According to HSEsol, tetragonal Cu16Cd8ThSi7Te32 (#111) has a magnetization M of 0.0 μB per atom.